Task: estimate the r2SCAN meta-GGA result for Cd3HgS2Se2 (space group R3m) (+1.12% shear strain between [0001] and [11-20]) (remark: without LO-TO splitting).
Answer: top zone-centre optical mode 280 1/cm

Q: What does r2SCAN meta-GGA give for CrB-type YSi (space group Cmcm) (remark: without LO-TO splitting)?
A: The top zone-centre optical mode is 335 1/cm.